Computed values

Within r²SCANh, AuCl2Li (space group No. 135) is found to have a theoretical minimum direct band gap of 3.05 eV, a bandgap calculated with spin–orbit coupling (SOC) of 2.94 eV, a theoretical density of 5.06 g/cm³ and a ΔE vs. competing phases of 51 meV/atom. Within HSE06 hybrid DFT, AgAt2In (space group No. 140) is found to have a net spin moment of 0.00 μB/atom.